formula & case & theory & remark & work function after adsorption [eV] \\
\hline
Ir(111)-(2×2) with 0.25 ML of O in fcc sites & intact adsorbed MoOCl4, coverage 0.98 per nm² & r2SCAN on r2SCAN+rVV10 geometries & at best metastable, as a reacted form is lower & 6.20 \\
clean Mo(110) & intact adsorbed Si(nPr)(OMe)3, coverage 0.65 per nm² & r2SCAN on r2SCAN+rVV10 geometries & at best metastable, as a reacted form is lower & 3.08 \\
(111) surface of TiN with a full NH overlayer where the next nitrogen layer would lie & adsorbed product of the step N-H* + MgCp2 → N-Mg(C5H5)* + CpH, coverage 1.08 per nm² & r2SCAN on r2SCAN+rVV10 geometries & an idealized termination; the product may have lower forms & 3.52 \\
clean Cu(111) & intact adsorbed W(NtBu)2(NMe2)2, coverage 0.67 per nm² & r2SCAN on r2SCAN+rVV10 geometries & - & 3.28 \\